When CuInTe2 (I-42d) is measured, the formation enthalpy is -107.1 kJ/mol. At the r²SCAN level, CuInTe2 (I-42d) shows an energy of formation of -0.4 eV/atom. At the r²SCAN level, ordered AlSb₀.₁₂₅P₀.₈₇₅ (F4̄3m) shows an energy of formation of -0.6 eV/atom. At the GGA-PBEsol level, La2SnS5 (Pbam) shows an energy of formation of -1.6 eV/atom. According to r2SCAN+rVV10, Hf3Te4 (P63/m) has an energy of formation of -0.9 eV/atom. According to rev-vdW-DF2, NdTe3 (Cmcm) has an energy of formation of -1.0 eV/atom. According to r²SCAN, Tb16FeP15 (Im-3m) has an energy of formation of -1.7 eV/atom. At the r²SCAN level, Ti₇Ta₈VC₁₆ (P1̄) shows an energy of formation of -0.9 eV/atom. At the HSEsol level, Ag₁₆In₈Al₈OSe₃₁ (P1) shows an energy of formation of -0.7 eV/atom. In experiments on Li2CO3 (C2/c), the formation enthalpy is -1215.9 kJ/mol (298 K). According to r²SCAN, zabuyelite (Li2CO3) (C2/c) has an energy of formation of -2.0 eV/atom. According to r²SCAN, NdMnO3 (Pnma) has an energy of formation of -3.0 eV/atom. At the HSE level, CaTe₂O₅ (P2₁/c) shows an energy of formation of -1.6 eV/atom. At the r2SCAN+U level, Zn₂CoTeO₆ (C2/c) shows an energy of formation of -1.5 eV/atom. According to r²SCAN, Nb₁₆Mo₈Cr₈H (Amm2) (no spin) has an energy of formation of 0.1 eV/atom. Experimentally, NaAlSi2O6 (C2/c) has a formation enthalpy of -3030.9 kJ/mol (jadeite, 298 K). At the r2SCAN+rVV10 level, NaAlSi₂O₆ jadeite shows an energy of formation of -3.1 eV/atom. At the r2SCANh level, Mg24Al15AsN32 (P1) (no spin) shows an energy of formation of -1.1 eV/atom. According to r²SCAN, ZrGa₃ (Pm3̄m) has an energy of formation of -0.5 eV/atom.